Simulation summary

Task: estimate the LAK result for Ru₂PtNi (No. 65) ((100) biaxial strain, ε = +2.4%).
Answer: density of electronic states g(E) within roughly 0.2 eV on either side of the Fermi level 1.520 states/eV per atom, mean magnitude of the group velocity on the Fermi surface 3.457 10⁵ m/s, energy difference ΔE with respect to the unstrained lattice 17.44 meV atom⁻¹ and mean in-plane stress (negative in compression) 8.342 GPa

Q: What does GGA-PBEsol give for V₂Nb₃N₅ (No. 187)?
A: The density of electronic states g(E) within roughly 0.2 eV on either side of the Fermi level is 0.166 states/eV per atom, the Hill shear modulus is 231.3 GPa, the Hill-averaged Young's modulus is 565.2 GPa, the single-crystal elastic constant C11 is 602.0 GPa, the single-crystal elastic constant C12 is 213.3 GPa and the single-crystal elastic constant C13 is 148.9 GPa.

Task: estimate the PBEsol+SOC result for Ta₂AlC MAX phase (No. 194) ((101̄0) biaxial strain, ε = -1.2%).
Answer: density of electronic states g(E) within roughly 0.2 eV on either side of the Fermi level 0.360 states/eV per atom

Task: estimate the WC result for RuGe (R-3m) (on the lattice of PtGe).
Answer: density of electronic states g(E) within roughly 0.2 eV on either side of the Fermi level 1.333 states/eV per atom and mean magnitude of the group velocity on the Fermi surface 2.716 10⁵ m/s